Computed values

RPBE on r2SCAN geometries gives substitutional Cd on the Al site (Cd(Al)) in cubic ruthenium aluminide (Pm-3m) (rich limits from the elemental reference phases or the onset of spontaneous vacancy formation, neglecting secondary compound phases) (remark: not checked against measurements) a heat of solution of bulk cadmium at the Ru-rich limit of 1.75 eV and a heat of solution of bulk cadmium at the Al-rich limit of 3.02 eV.